r²SCAN+rVV10 gives the reaction Si-O + H2O → Si-OH + H-O of one molecule with one Si-O bond in non-crystalline Si4O5N2 (in the final state after cleaving one typical 1.62 Å bond of a 124° Si–O–Si bridge, attacked Si center with 3 O and 1 N ligands, leaving O linked to 2 Si) (remark: a learned potential made the glass; the attacked bond doesn't fully break) a Bader charge on the attacked Si atom of 3.23 e, an atoms-in-molecules (AIM) net charge of the leaving oxygen of -1.49 e, a Bader charge of the oxygen from the molecule of -1.42 e and a Bader charge q(H) of the transferred atom of 0.66 e.

harmonic transition-state theory on optB88-vdW//rev-vdW-DF2 predicts that the dissociation of adsorbed CH3CH2C into adsorbed CH3CHC and H on Mo(110) (remark: the same calculation in rev-vdW-DF2 missed its lab check on barriers) has a log10 of the forward rate coefficient in s⁻¹ at 200 °C of 8.9, a log10 of the forward rate coefficient in s⁻¹ at 300 °C of 9.5, a log10 of the forward rate coefficient in s⁻¹ at 400 °C of 10.0 and a log10 of the reverse rate coefficient in s⁻¹ per surface site at 300 °C, for unit coverages of the reacting species of 7.8.

r²SCAN+rVV10 predicts that wurtzite AlN with Zn on 16.7% of the cation sites and Zr on 16.7% of the cation sites ((0001) film at +1% biaxial strain, one quasi-random Al32Zn8Zr8N48 cell) (remark: not checked against measurements) has a static relative permittivity εr normal to c at constant strain of 10.22 and a κ33 (static, fixed strain) of 14.36.

one-shot HSE06 on r²SCAN+rVV10 orbitals and geometries gives a free-standing (010) slab of monoclinic (P21/c) ZrO2 with 6 cation layers (biaxial strain ε = -1.5%, bare surfaces) (remark: not checked against measurements) a specific surface energy (mean of both faces, relative to the equally strained crystal) of 1.2 J m-2, an energy above the unstrained bulk P21/c phase of 354.7 meV per cation and a bulk energy difference ΔE (equally strained parent crystal minus unstrained monoclinic P21/c) of 17.0 meV per cation.

r²SCAN+rVV10 gives free-standing wz-GaN(0001) (bulk space group P6_3mc, thickness of 4 cation layers) (2×2 cell, with 1 × (N³⁻ added on the positive face and N³⁻ taken off on the negative face) per 35 Å² cell) (remark: not checked against measurements) a surface stress along the 6.37 Å cell edge (tensile positive) of -0.40 N/m, a transverse surface stress (90° to the 6.37 Å cell axis, tensile > 0) of -0.40 N/m and an absolute value of the shear surface stress τxy with x parallel to the 6.37 Å lattice vector of 0.00 N/m.

HSE06 predicts that the complex formed by H in an interstitial position and a vacancy (H(i)–v(C)) in cubic diamond (carbon) (charge -2, spin 1/2, about Cs symmetry, nucleus: C with 4 C at 1.53 to 1.55 Å, 2.43 Å from the atom with the most spin, mean of 4 alike) has a principal ¹³C hyperfine coupling constant of smallest magnitude of 17.5 MHz, a ¹³C hyperfine principal value A2 (intermediate in magnitude) of 17.7 MHz, a ¹³C hyperfine principal value Azz (largest in magnitude) of 25.4 MHz and a core polarisation term of the ¹³C isotropic HFCC of -2.43 MHz.

HSE06 on r²SCAN+rVV10 geometries gives Si-doped t-ZrO2 (P42/nmc, 18.8% Si on cation sites) (fully relaxed, single Zr26Si6O64 SQS) (remark: not checked against measurements; the tetragonal cell is distorted, and is tetragonal only on average) a computed energy gap (counting any defect levels) of 5.3 eV.

r²SCAN+rVV10 predicts that Cl-adsorbed W(110) (θ = 10.6 Cl/nm², initially adsorbate-free surface) (A = 0.85 nm² per surface cell) (remark: from a provisional projection) has a mean ICOHP per Cl–W bond, added Cl with 3 W neighbours of -2.42 eV and an ICOBI bond index of the Cl–W bonds, averaged over added Cl with W coordination number 3 of 0.33.

HSE06 on r²SCAN geometries gives an O atom (bonded to 3 In; 3.49 Å from the defect) at an O vacancy holding two H (charge 0; as two H on metals; the missing O was bonded to 2 In and 1 Ga; nearest metals Ga at 1.8 Å, In at 2.3 Å, In at 2.4 Å, Ga at 3.2 Å and Ga at 3.4 Å) in a-InGaZnO4 (low density, 5.24 g/cc) (remark: such values missed their lab check; a learned potential made the glass) a ¹⁷O QCC (C_Q) of 6.02 MHz.

ωB97M-V//ωB97X-D3(BJ) predicts that gaseous SnH(NH2)3 (name: triamidohydridotin) (remark: the ion is at best metastable) has a weight of Sn-centered 5p orbitals in the relaxed anion's excess-electron orbital of 34 %, a weight of N-centered 2p orbitals in the relaxed anion's excess-electron orbital of 21 %, a weight of Sn-centered 5s orbitals in the relaxed anion's excess-electron orbital of 19 %, a weight of H-centered 1s orbitals in the relaxed anion's excess-electron orbital of 18 %, a contribution from outside the free atoms' occupied shells to the extra electron's orbital in the optimised anion of 6 % and a r.m.s. radius of the attached electron's orbital in the geometry-optimised anion of 2.2 Å.

HSE06+rVV10 on r²SCAN+rVV10 geometries gives one Mo atom on suspended single-layer 1H-WSe2 containing one W vacancy (adsorbed state reached from the upper face, periodic substrate layer of 80 atoms) an E_HOMO vs. vacuum level on the side with the atom of -4.99 eV and a LUMO level, with the atom-side vacuum level as zero of -4.05 eV.

ωB97M-V//ωB97X-D3(BJ) gives the dissociation of gaseous CF3CH2CF3 into CF3CH2 and CF3 (parent molecule: 1,1,1,3,3,3-hexafluoropropane) (remark: not checked against measurements) a bond dissociation energy (BDE) at 0 K of 4.24 eV.

r²SCAN on r²SCAN+rVV10 geometries predicts that an O atom (in C2H6AlO3; bonded to O and C; accepting an H bond from O) of the adsorbed product of the step O-AlMe2* + O3 → O-AlMe(CH2-OOOH)* (earlier: AlMe3 monomer binds at O-H and loses Me as CH4) on α-cristobalite SiO2 (101) with silanol number αOH = 4.9 nm⁻² (single silanols) (adsorbed at a surface density of 0.61 × 10¹⁴ per cm²) (remark: the product may have lower forms) has a ground-state q_Bader(O) of -0.56 e, a final-state Bader charge of O, including the core-hole charge of -0.31 e and a gain in QTAIM electron population of the adsorbate due to the core hole (exaggerates the charge transfer) of 0.10.

PBEsol ΔSCF on r²SCAN+rVV10 geometries gives a surface Hf atom (bonded to 6 O, and to F of the adsorbate; 1.8 Å below the adsorbate-free surface's top heavy atom) beside intact adsorbed XeF2 on hydroxylated monoclinic HfO2(-111) surface (2.3 terminal OH/nm², 2.3 bridging OH/nm²) (adsorbed at a surface density of 0.76 × 10¹⁴ per cm²) (remark: its lab check passed, but had no case like this; its calibration, in a metal, may not carry over; at best metastable, as a reacted form is lower; less sure for a transition metal in a compound) a Hf 4f7/2 binding energy (referenced to the vacuum level of the adsorbate-free surface, calibrated to one measured line) of 21.19 eV.

LDA gives polar orthorhombic (Pca21) HfO2 with Ti on 6.25% of the cation sites ((001) film at -1% biaxial strain, one quasi-random Hf30Ti2O64 cell, uniform polarization reversal with the polar and spacer layers swapping roles) (remark: not checked against measurements) an energy barrier to polarisation reversal, ΔEb of 80.7 meV per formula unit, an energy difference between the reversed and initial states at fixed dopant positions of 0.0 meV per formula unit and a Ps along c (ΔP/2) of 60.5 μC cm⁻².

B2GP-PLYP-D3(BJ)//ωB97X-D3(BJ) gives ion-pair production in the gas phase (e + FeH2(CO) → FeH(CO)⁺ + H⁻ + e) (remark: not checked against measurements; a ground state's spin is unsure) a 0 K thermochemical threshold energy of 8.93 eV.